Calculated properties

Rb5AgAs2 [R-3m] was studied in DFT-LDA (remark: doubtful: the gap is so narrow that the bands may be inverted), where its hole eff. mass (directional harmonic avg.) equals 1.096 m_e. Ba3Sr3Ta2N6 [Pm] was studied in LAK (remark: doubtful), where its hole eff. mass (directional harmonic avg.) equals 1.393 m_e. Within DFT (r2SCAN), NaHgSe [C2/m] is found to have a hole eff. mass (directional harmonic avg.) of 0.571 m_e. In2Ga4Te5Se [Cm] was studied in mTASK, where its hole eff. mass (directional harmonic avg.) equals 0.456 m_e.